OsCePN [P4/nmm]
functional: r2SCAN meta-GGA
FM stabilisation energy against the most favourable competing order: -11 meV per magnetic atom